First-principles data

When Bi3SbSn4O14 in R-3m is calculated with LAK (remark: doubtful: it includes the strain energy of another functional's geometry), the mixing enthalpy with respect to Fd-3m Bi2Sn2O7 and Fd-3m Sb2Sn2O7 is -1.889 meV/atom. When BiSb3Sn4O14 in R-3m is calculated with BLYP (remark: doubtful: it includes the strain energy of another functional's geometry), the mixing enthalpy with respect to Fd-3m Bi2Sn2O7 and Fd-3m Sb2Sn2O7 is -0.645 meV/atom.